Computed values

At the r²SCAN level, Zr2Rh on Si(111) shows an interface energy of -0.49 J/m². At the r²SCAN level, AlN(000-1) with an Y2C overlayer shows an interface energy of -0.07 J/m².